Simulation summary

Ca on Y's site next to F on O's site in cubic Y2O3 (Ia-3) (in its lowest form at each charge) was studied in DFT-HSE06 (remark: not checked against measurements), where its charge-state +1 relaxation volume, Fermi level pinned to the valence band edge equals 4.3 Å^3 and its Ω_rel for q = +1 with E_F at the conduction-band minimum equals 8.9 Å^3. Co-for-Sc substitution at the Σ3 (112)[1-10] STGB of L1₂-ordered Al3Sc (areal solute density 1.22 atoms/nm²) was studied in PBEsol + Landauer transport (remark: the same calculation in r2SCAN missed its lab check on pure metals' clean boundaries; what a magnetic solute adds depends strongly on the functional; the functionals differ on the solute's moment; may not be converged; its magnetic state is unsure), where its RA_↑ equals 3.89 fΩ m² and its spin-down channel area-specific resistance equals 3.89 fΩ m². Within HISS, a single O2 molecule in an interstitial position in amorphous InGaZnO4 cooled from the melt at 270 K/ps (remark: a learned potential made the glass; not checked against measurements; it may sooner change its charge at most sites; a lower hop is often missed; one hop doesn't show how mobile it is) is found to have a standard deviation across sites adjoining voids of the lowest barrier height ΔE‡ for one-step relocation of O2 (net charge 0) of 1.65 eV. The reaction O-GaMe2* + MeNH2 → O-GaMe(NHMe)* + CH4 (co-reactant's ligand exchange; following O-H* + GaMe3 → O-GaMe2* + CH4; the grafted Ga is bonded to one O and one OH of the surface) on (101) face of α-cristobalite (SiO2) bearing 4.9 single silanols (≡Si–OH) per square nanometre (cell area 1.63 nm²) was studied in RPBE//r2SCAN+rVV10 (remark: not checked against measurements; includes a rearrangement of the surface), where its reactant adsorption energy (negative if bound) equals -0.74 eV. Within r2SCAN with semicore states, the 48 In atoms in indium zinc oxide (amorphous, 2 In per 1 Zn) (quenched structure 7, no defects) (remark: such values missed their lab check, which had only other elements; a learned potential made the glass) is found to have an average magnitude of the ¹¹⁵In quadrupole coupling constant C_Q over all In atoms of 209 MHz, an average absolute ¹¹⁵In NQCC (C_Q) across the 4 sites bonded to 4 O atoms of 240 MHz, an average absolute ¹¹⁵In NQCC (C_Q) across the 21 sites bonded to 5 O atoms of 205 MHz and an average absolute ¹¹⁵In NQCC (C_Q) across the 23 sites bonded to 6 O atoms of 207 MHz. Within PBE0-D3(BJ) on r2SCAN+rVV10 geometries, one He atom in SiOₓ glass (x = 1.75, simulated as Si40O70) (at one cell's bottleneck, in a ring of 7 Si and 7 O atoms, centred 2.07 Å from the nearest atom of the undisturbed glass, closest contact He to O 2.28 Å) (remark: not checked against measurements; the glass is a bond-switching model) is found to have a gas permeation barrier, taken as the maximum insertion energy along the easiest path through the glass with respect to the free gas of 0.37 eV. Within DD-PBE0 on HSE06 geometries, the (S_{Si} + Sn_{Si}) complex in c-Si (spin-1/2 defect with charge +1 in a roughly C_3v configuration) (remark: probably depends on the cell's size) is found to have a total spin population on the S atoms of 0.05 electrons, a total spin population on the Si atoms of 0.89 electrons and a total spin population on the Sn atoms of 0.06 electrons. Fluorine trapped by the carbon vacancy in C1 Mo2 (#60) (F coordination: 4 Mo + 2 C) was studied in DFT-r2SCAN, where its F LVM energy (lowest of 3 modes, fixed host) equals 49 meV, its second-lowest of the three local vibrational mode energies of F (host atoms fixed) equals 56 meV and its energy of the highest of the three local vibrational modes of F in a frozen host lattice equals 70 meV. Ga_{Si} in Si2 W1 (#139) was studied in DFT-r2SCAN (remark: not checked against measurements; may not be converged with the cell's size), where its defect formation energy of dissolved Ga, chemical potentials fixed by bulk Ga and bulk Si equals 0.39 eV. The (O_{P} + O_{P}) complex in zinc-blende InP (#216) (charge +1, spin 1/2, about Cs symmetry, nucleus: P with 4 In at 2.55 to 2.58 Å, 6.14 Å from the atom with the most spin) was studied in DD-PBE0 on HSE06 geometries (remark: this charge is never the stable one), where its atomic spin population (Voronoi partitioning) equals 0.010 electrons. the reaction CCHCHCHCHC* → 2 CHCHC* on Si-terminated Mo5Si3(110) was studied in harmonic transition-state theory on RPBE//rev-vdW-DF2, where its log10 k_fwd (s⁻¹) at 200 °C equals -3.7, its log10 k_fwd (s⁻¹) at 300 °C equals -0.7, its log10 k_fwd (s⁻¹) at 400 °C equals 1.3 and its base-10 logarithm of the per-site reverse rate constant in s⁻¹ at 300 °C and unit coverages equals 4.9. A Zn atom (bonded to 4 O; 2.60 Å from the defect) at interstitial H (charge +1; as a hydroxyl; nearest metals Zn at 2.4 Å, Ga at 2.5 Å, Zn at 2.6 Å, Zn at 2.6 Å and Zn at 2.8 Å) in gallium zinc oxide (amorphous, 1 Ga per 5 Zn) was studied in LAK on r2SCAN geometries (remark: such values missed their lab check; a learned potential made the glass; includes a lasting rearrangement of the glass), where its C_Q (e²qQ/h) of ⁶⁷Zn equals 37.1 MHz.